Computed values

GGA-PBEsol gives a neutral Sn vacancy (site 2 of 3) in Sn5Ge11 (space group Pmm2) (32-atom cell) a mean outward NN displacement Δr around the defect of -0.716 Å and a largest host-atom relaxation distance of 2.240 Å. r²SCAN gives a neutral Ir-on-vanadium antisite defect (Ir<sub>V</sub>) in VIr<sub>3</sub> (space group No. 139) (32-atom simulation cell) a mean outward NN displacement Δr around the defect of 0.025 Å and a largest host-atom relaxation distance of 0.032 Å. GGA-PBE predicts that a neutral Co monovacancy (V<sub>Co</sub>) in CoNiSi<sub>4</sub> (space group No. 70) (24-atom simulation cell) has a mean outward NN displacement Δr around the defect of -0.080 Å and a largest host-atom relaxation distance of 0.106 Å. GGA-PBEsol gives a neutral La monovacancy (V<sub>La</sub>) in LaB<sub>6</sub> (space group No. 221) (28-atom simulation cell) a mean outward NN displacement Δr around the defect of -0.009 Å and a largest host-atom relaxation distance of 0.012 Å. GGA-PBEsol predicts that a neutral P vacancy (site 2 of 4) in In5GaP4As2 (space group P1) (24-atom cell) has a mean outward NN displacement Δr around the defect of -0.188 Å and a largest host-atom relaxation distance of 0.497 Å. PBE+D3(BJ) gives a neutral Nb-on-Te antisite defect (Nb<sub>Te</sub>) (site 2 of 4) in Ta<sub>2</sub>NbSe<sub>2</sub>Te<sub>4</sub> (space group No. 8) (27-atom simulation cell) a mean outward NN displacement Δr around the defect of 0.037 Å and a largest host-atom relaxation distance of 0.231 Å. GGA-PBE predicts that a neutral As-on-Sb antisite in Al4Sb3As (space group P-43m) (32-atom cell) has a mean outward NN displacement Δr around the defect of -0.147 Å and a largest host-atom relaxation distance of 0.148 Å. GGA-PBEsol predicts that a neutral N vacancy in Zr3N4 (space group I-43d) (28-atom cell) has a mean outward NN displacement Δr around the defect of 0.003 Å and a largest host-atom relaxation distance of 0.161 Å. GGA-PBEsol gives a neutral Sn monovacancy (V<sub>Sn</sub>) in stannite-type Cu<sub>2</sub>ZnSnS<sub>4</sub> (32-atom simulation cell) a mean outward NN displacement Δr around the defect of -0.168 Å and a largest host-atom relaxation distance of 0.173 Å. GGA-PBEsol predicts that a neutral Ge-on-Ga antisite defect (Ge<sub>Ga</sub>) in MgGa<sub>2</sub>GeN<sub>4</sub> (space group No. 25) (32-atom simulation cell) has a mean outward NN displacement Δr around the defect of -0.060 Å and a largest host-atom relaxation distance of 0.069 Å. r²SCAN predicts that a neutral C-on-N antisite in TiW2CN2 (space group P-6m2) (24-atom cell) has a mean outward NN displacement Δr around the defect of -0.005 Å and a largest host-atom relaxation distance of 0.012 Å. GGA-PBEsol gives a neutral Si vacancy (site 2 of 2) in Ge3Si3N8 (space group C2) (28-atom cell) a mean outward NN displacement Δr around the defect of 0.147 Å and a largest host-atom relaxation distance of 0.215 Å. r²SCAN predicts that a neutral Ge monovacancy (V<sub>Ge</sub>) (next to 3 Si and 1 Sn) in ordered Sn<sub>0.5</sub>Ge<sub>0.25</sub>Si<sub>0.25</sub> (space group No. 156) (32-atom simulation cell) has a mean outward NN displacement Δr around the defect of -0.512 Å and a largest host-atom relaxation distance of 2.046 Å. GGA-PBEsol predicts that a neutral Se monovacancy (V<sub>Se</sub>) in ordered ZnS<sub>0.5</sub>Se<sub>0.5</sub> (space group No. 160) (28-atom simulation cell) has a mean outward NN displacement Δr around the defect of -0.315 Å and a largest host-atom relaxation distance of 0.615 Å. r²SCAN predicts that a neutral C vacancy (site 4 of 4) in GeSi9C4 (space group Cm) (42-atom cell) has a mean outward NN displacement Δr around the defect of -0.223 Å and a largest host-atom relaxation distance of 1.457 Å. PBE+D3(BJ) gives a neutral S monovacancy (V<sub>S</sub>) (next to 3 W) in WCrS<sub>2</sub>Se<sub>2</sub> (space group No. 156) (24-atom simulation cell) a mean outward NN displacement Δr around the defect of -0.050 Å and a largest host-atom relaxation distance of 0.061 Å. GGA-PBEsol gives a neutral Rh-on-Y antisite in YRh2 (space group Fd-3m) (24-atom cell) a mean outward NN displacement Δr around the defect of -0.071 Å and a largest host-atom relaxation distance of 0.241 Å. GGA-PBE predicts that a neutral As-on-Al antisite (site 2 of 4) in GaAl4As3Sb2 (space group Cm) (30-atom cell) has a mean outward NN displacement Δr around the defect of 0.128 Å and a largest host-atom relaxation distance of 0.161 Å. GGA-PBEsol gives a neutral Co-on-Cu antisite defect (Co<sub>Cu</sub>) (site 1 of 2) in CoAgCu<sub>2</sub> (space group No. 25) (32-atom simulation cell) a mean outward NN displacement Δr around the defect of -0.017 Å and a largest host-atom relaxation distance of 0.075 Å. LDA predicts that a neutral Si monovacancy (V<sub>Si</sub>) (site 2 of 7) in SnSi<sub>11</sub> (space group No. 146) (24-atom simulation cell) has a mean outward NN displacement Δr around the defect of -0.264 Å and a largest host-atom relaxation distance of 0.578 Å. PBE+D3(BJ) gives a neutral Nb-on-Ta antisite defect (Nb<sub>Ta</sub>) (site 1 of 2) in ordered Ta<sub>0.75</sub>Nb<sub>0.25</sub>Se<sub>2</sub> (space group No. 187) (36-atom simulation cell) a mean outward NN displacement Δr around the defect of 0.005 Å and a largest host-atom relaxation distance of 0.006 Å. r²SCAN predicts that a neutral Zr monovacancy (V<sub>Zr</sub>) in HfZrCN (space group No. 123) (32-atom simulation cell) has a mean outward NN displacement Δr around the defect of 0.079 Å and a largest host-atom relaxation distance of 0.090 Å. GGA-PBE gives a neutral Nb-on-Ta antisite (3-fold site) in Ta2NbN3 (space group P-6) (36-atom cell) a mean outward NN displacement Δr around the defect of 0.006 Å and a largest host-atom relaxation distance of 0.006 Å. GGA-PBE predicts that a neutral Y monovacancy (V<sub>Y</sub>) in AlB2-type YB<sub>2</sub> (24-atom simulation cell) has a mean outward NN displacement Δr around the defect of -0.001 Å and a largest host-atom relaxation distance of 0.037 Å.